interstitial Si near the interface of HfO2/SiO2 on Si(001), 0.4 Å into the amorphous SiO2 from interface 2, the first interface of SiO2 with HfO2, bonded to 3 O + 1 Si at charge +2, bonded to 3 O + 1 Si at charge 0 / HSE06 (remark: one site in one model; shallow levels aren't counted; includes a wider rearrangement of the stack) / stable charge across the gap of Si 2 e